Calculated properties

[harmonic transition-state theory on optB88-vdW//rev-vdW-DF2] the reaction Ti(NH3)F2* → Ti(NH3)F* + F* on N/Ti-terminated TiN(100) (remark: the same calculation in rev-vdW-DF2 missed its lab check on barriers): log10 kf(200 °C) in s⁻¹ = -1.7, log10 kf(300 °C) in s⁻¹ = 0.8, log10 kf(400 °C) in s⁻¹ = 2.6, log10 of the reverse rate constant in s⁻¹ at 300 °C, per site at unit coverages = 12.2